| Crystal | Symmetry | Functional | Remark | Result |
|---|---|---|---|---|
| Hg1 Mg3 Mn2 Se6 | P3m1 | DFT-PBEsol | not the ground state | wavenumber of the lowest-lying optical phonon at the Brillouin zone centre (negative if imaginary) 19.80 cm⁻¹ |
| Au3 In2 Ti1 | P4/mmm | DFT-r2SCAN | - | N(E) within ~0.2 eV of E_F 0.373 states/eV per atom; degree of spin polarisation around E_F 18.17 %; highest spin magnetic moment among all atomic sites 0.820 Bohr magnetons; isotropically averaged Drude plasma energy 5.346 eV; ω_p (basal plane) 5.710 eV; free-carrier plasma energy in the c direction 4.532 eV |